Calculated properties

When Li6NBr3 in Fm-3m (at p = 8 GPa) is calculated with SevenNet-0 (machine-learned potential), the lowest optical phonon frequency at Γ (imaginary shown as negative) is -237.7 cm-1. When Hg2Be3S2Se3 in R3m is calculated with PET-OMat-S (machine-learned potential), the lowest optical phonon frequency at Γ (imaginary shown as negative) is 23.11 cm-1. When KBiO2 in P6_3/mmc is calculated with SevenNet-l3i5 (machine-learned potential), the lowest optical phonon frequency at Γ (imaginary shown as negative) is -165.5 cm-1. We ran PET-MAD-S 1.6 (machine-learned potential) on cubic BaTiO3 ((001) biaxial strain, ε = -2.4%) and found that its lowest optical phonon frequency at Γ (imaginary shown as negative) is -245.9 cm-1. When matlockite-type BaHCl is calculated with GGA-PBE, the lowest optical phonon frequency at Γ (imaginary shown as negative) is 74.60 cm-1, the ε∞ (isotropic average) is 3.564, the directionally averaged long-wavelength refractive index is 1.888 and the birefringence (ne − no) is -0.017. When WMoSe3Te in P3m1 (uniaxial strain ε = -2.25% along [1-100]) is calculated with PET-OMat-S+D3(BJ) (machine-learned potential), the lowest optical phonon frequency at Γ (imaginary shown as negative) is 23.80 cm-1. When 3R-CaSi2 in R-3m (+1.2% biaxial strain in the (0001) plane) is calculated with PET-OMat-S (machine-learned potential), the lowest optical phonon frequency at Γ (imaginary shown as negative) is 153.0 cm-1. We ran GGA-PBE on hexagonal Li3P in P63/mmc (+0.5% biaxial strain in the (11-20) plane) and found that its lowest optical phonon frequency at Γ (imaginary shown as negative) is 125.7 cm-1. We ran MACE-MPA-0 (machine-learned potential) on BaAlGe in P-6m2 and found that its lowest optical phonon frequency at Γ (imaginary shown as negative) is 26.76 cm-1. When ScYAl2O6 in I-42m is calculated with GGA-PBEsol, the lowest optical phonon frequency at Γ (imaginary shown as negative) is -236.3 cm-1 and the ε∞ (isotropic average) is 4.669. We ran r²SCAN on CaF2 in Fm-3m and found that its lowest optical phonon frequency at Γ (imaginary shown as negative) is 261.7 cm-1, its ε∞ (isotropic average) is 2.192, its directionally averaged long-wavelength refractive index is 1.480 and its birefringence (ne − no) is 0.000. As measured, it has an electronic permittivity of 2.056 (at visible frequencies) and a refractive index of 1.4339 (fluorite, at 589 nm). As measured, CaF2 (Fm-3m) has a size of the birefringence of 0.0025 (evaporated film, from columnar microstructure, optic axis normal to film). We ran PBE+D3(BJ) on SeS2 in C2 ((010) biaxial strain, ε = +2%) and found that its lowest optical phonon frequency at Γ (imaginary shown as negative) is 81.23 cm-1 and its ε∞ (isotropic average) is 9.006. When hcp Ir in P6_3/mmc ((0001) biaxial strain, ε = -2%) is calculated with GFN1-xTB (tight binding), the lowest optical phonon frequency at Γ (imaginary shown as negative) is 64.54 cm-1. We ran optB88-vdW on Pb3S2Se in Immm (uniaxial strain ε = -0.75% along [100]) and found that its lowest optical phonon frequency at Γ (imaginary shown as negative) is -25.42 cm-1. We ran GGA-PBE on RuNbN2 in P4/mmm (at p = 6 GPa) and found that its lowest optical phonon frequency at Γ (imaginary shown as negative) is -250.1 cm-1. When ordered MgS0.5Se0.5 in P-4m2 ((001) biaxial strain, ε = +1.2%) is calculated with GGA-PBE, the lowest optical phonon frequency at Γ (imaginary shown as negative) is 105.7 cm-1, the ε∞ (isotropic average) is 4.349, the directionally averaged long-wavelength refractive index is 2.085 and the birefringence (ne − no) is -0.002. When WTiCSi in R3m is calculated with MACE-MPA-0 (machine-learned potential), the lowest optical phonon frequency at Γ (imaginary shown as negative) is 134.0 cm-1. When HfVO4 in I4_1md is calculated with SevenNet-0 (machine-learned potential), the lowest optical phonon frequency at Γ (imaginary shown as negative) is -131.7 cm-1. We ran PET-OMat-S (machine-learned potential) on RuNi3Si8 in Cmmm and found that its lowest optical phonon frequency at Γ (imaginary shown as negative) is 84.71 cm-1. We ran r²SCAN on hcp Cd in P63/mmc (-4.5% biaxial strain in the (0001) plane) and found that its lowest optical phonon frequency at Γ (imaginary shown as negative) is 32.80 cm-1. We ran r²SCAN on In6PAs5 in P3m1 (-1.2% biaxial strain in the (0001) plane) and found that its lowest optical phonon frequency at Γ (imaginary shown as negative) is 28.81 cm-1. We ran PBE+D3(BJ) on LuNbSe4 in P-6m2 and found that its lowest optical phonon frequency at Γ (imaginary shown as negative) is 13.75 cm-1. We ran MACE-MPA-0 (machine-learned potential) on NaLiTa2O6 in R3 and found that its lowest optical phonon frequency at Γ (imaginary shown as negative) is 99.34 cm-1. We ran GGA-PBEsol on ZnSe in P63mc (on the lattice of ZnS) and found that its lowest optical phonon frequency at Γ (imaginary shown as negative) is 26.82 cm-1, its ε∞ (isotropic average) is 7.133 and its directionally averaged long-wavelength refractive index is 2.671. Experimentally, unstrained ZnSe (F-43m) has a refractive index of 2.43 (below the gap). Experimentally, unstrained ZnSe (cubic, F-43m) has an electronic permittivity of 5.9. We ran GGA-PBE on a sheet of NbTe2 and found that its lowest optical phonon frequency at Γ (imaginary shown as negative) is 90.48 cm-1. When CaCuGeSe3 in P-6 is calculated with GGA-PBE, the lowest optical phonon frequency at Γ (imaginary shown as negative) is -115.6 cm-1. When CuGaSeTe in P4/mmm is calculated with MACE-MPA-0 (machine-learned potential), the lowest optical phonon frequency at Γ (imaginary shown as negative) is -89.29 cm-1. When CoNiCuGa in F-43m is calculated with MACE-MPA-0 (machine-learned potential), the lowest optical phonon frequency at Γ (imaginary shown as negative) is 153.7 cm-1. We ran optB88-vdW on MoWS4 in P-6m2 (-2% biaxial strain in the (0001) plane) and found that its lowest optical phonon frequency at Γ (imaginary shown as negative) is 28.67 cm-1. When cubic CaTiO3 is calculated with GGA-PBEsol, the lowest optical phonon frequency at Γ (imaginary shown as negative) is -136.0 cm-1 and the ε∞ (isotropic average) is 6.315. In experiments on CaTiO3 (Pnma), the electronic permittivity is 6 (300 K). We ran PET-OMat-S (machine-learned potential) on CuPt-ordered InGaAs2 in R3m and found that its lowest optical phonon frequency at Γ (imaginary shown as negative) is 41.77 cm-1. We ran PET-OMAD-S (machine-learned potential) on Sn2C5Si in R3m and found that its lowest optical phonon frequency at Γ (imaginary shown as negative) is 66.98 cm-1.